Simulation summary

* zinc-blende GeSi in F-43m, interstitial W (W_i): HSE06 hybrid DFT (remark: this charge state isn't settled) distance between W and its nearest neighbor Si in the +2 charge state 2.41 Å